r2SCAN+rVV10 predicts that the reaction Cl* + H* → HCl(g) (recombinative desorption) at neighbouring atoms of two dimers in one row (Si-Cl and Si-H) on otherwise hydrogen-covered Si0.25Ge0.75(001)-(2×1) surface (cell cross-section 2.51 nm² parallel to the surface) (remark: one random arrangement of the alloy) has a ΔZPE‡ of -0.08 eV and a zero-point energy correction to the reaction energy to the separated products of -0.08 eV. DFT (r2SCAN) gives an O atom (bonded to 2 Ga and 2 Zn; to 2 Ga and 1 Zn without the defect; 3.90 Å from the defect) at an O vacancy (charge +2; the missing O was bonded to 2 Ga and 1 Zn; nearest metals Zn at 1.8 Å, Ga at 2.0 Å, Ga at 2.4 Å, Ga at 3.0 Å and Zn at 3.2 Å) in amorphous gallium-zinc oxide (1:1 Ga:Zn) (remark: such values missed their lab check; a learned potential made the glass) an oxygen-17 quadrupolar coupling C_Q of 2.46 MHz and an asymmetry parameter of the nuclear quadrupole interaction of 0.68. r2SCAN+rVV10 predicts that the band of the rock of CH3 bonded to Si (mixed with the bend of OH bonded to Al; the higher in wavenumber of 2 such; 4 modes per cell) at the reacting site after the step O-H* + SiMe3(NMe2) → O-SiMe3* + HNMe2 on AlN(10-10), with one OH on each top Al and one H on each top N (0.9 nm² cell) (remark: the product may have lower forms) has a relative weight of the specified vibration in the band of 61 %. DFT (r2SCAN) gives a Zn atom (bonded to 4 O at 1.86 to 2.02 Å) in amorphous 2:1:2 indium-gallium-zinc oxide (pristine, quenched model 6) (remark: such values missed their lab check; a learned potential made the glass) an electric quadrupole interaction constant C_Q(⁶⁷Zn) of -23.0 MHz and an asymmetry parameter of the nuclear quadrupole interaction of 0.55. DFT (r2SCAN) predicts that an O atom (bonded to 1 Ga and 2 Zn at 1.86 to 1.92 Å) in amorphous 2:1:3 indium-gallium-zinc oxide (pristine, quenched model 3) (remark: such values missed their lab check; a learned potential made the glass) has an oxygen-17 quadrupolar coupling C_Q of 4.27 MHz and an asymmetry parameter of the nuclear quadrupole interaction of 0.25. rev-vdW-DF2 predicts that the reaction SiH2I2* → SiHI2* + H* on Si-terminated CoSi2(111) precovered with 2.7 Me-amd per nm² (1.49 nm² cell, Me-amd: N,N'-dimethylacetamidinate) (remark: not checked against measurements; the layer rearranges into a lower form than its reference; the layer rearranges into a higher form than its reference, and a lower one may exist; the layer has a lower arrangement that the search missed) has a surface reaction energy ΔE, each adsorbate in its own cell of -0.71 eV. RPBE on r2SCAN geometries gives the recoil ejection of Ga from the surface of GaAs(100)-(2×2), ending in As-S pairs (Ga given momentum along the outward surface normal, 3 Ga-As and 1 Ga-S bonds to the rest of the surface, Δz = 1.50 Å below the highest atom, 1.28 nm² cell, 0 K) (remark: not checked against measurements) an unrelaxed binding energy of Ga (cost of removal as a neutral atom, all atoms fixed) of 5.38 eV. optB88-vdW on rev-vdW-DF2 geometries predicts that an ordered monolayer of the phosphonic acid C18H39O3P (R-PO(OH)2 → RPO3* + H2, R = octadecyl) on unmodified rhodium (111) (remark: not checked against measurements; a small difference, which magnifies errors) has a differential reaction energy per molecule from 3.22 to 4.02 molecules/nm² (negative = favorable) of -3.3 eV and a differential reaction energy per molecule from 4.02 to 4.60 molecules/nm² (negative = favorable) of -2.6 eV.